r2SCAN gives the nitrogen–nitrogen complex (N_Si–N_i) in Si (charge 0, C2 symmetry, atom: the other of the defect's two N, with 3 Si as neighbours) a largest eigenvalue of the on-site force-constant matrix (all other atoms held fixed) of 26.7 eV/Å², an on-site IFC (intermediate axis, other atoms fixed) of 21.5 eV/Å² and a smallest eigenvalue of the on-site force-constant matrix with all other atoms held fixed of 4.96 eV/Å².
r2SCAN predicts that the nitrogen–hydrogen complex (N_O–H_i) in α-Al2O3 in R-3c, No. 167 (charge +1, C1 symmetry, atom: the defect's H, with 1 N as neighbours) has a largest eigenvalue of the on-site force-constant matrix (all other atoms held fixed) of 38.0 eV/Å², an on-site IFC (intermediate axis, other atoms fixed) of 4.64 eV/Å², a smallest eigenvalue of the on-site force-constant matrix with all other atoms held fixed of 1.32 eV/Å² and a H − D isotopic difference in harmonic zero-point vibrational energy (ZPVE) of 87 meV.
r2SCAN predicts that interstitial C next to interstitial N in 4H-SiC in P63mc (4H polytype, charge -1, C1 symmetry, atom: the defect's C, with 2 C and 2 Si as neighbours) has a largest eigenvalue of the on-site force-constant matrix (all other atoms held fixed) of 55.9 eV/Å², an on-site IFC (intermediate axis, other atoms fixed) of 28.2 eV/Å² and a smallest eigenvalue of the on-site force-constant matrix with all other atoms held fixed of 14.0 eV/Å².
r2SCAN gives the indium–nitrogen complex (In_Hf–N_O) in m-HfO2 (charge +1, at a 3-fold site of O, C1 symmetry, atom: the defect's N, with 1 O and 2 Hf as neighbours) a largest eigenvalue of the on-site force-constant matrix (all other atoms held fixed) of 29.8 eV/Å², an on-site IFC (intermediate axis, other atoms fixed) of 17.6 eV/Å² and a smallest eigenvalue of the on-site force-constant matrix with all other atoms held fixed of 6.24 eV/Å².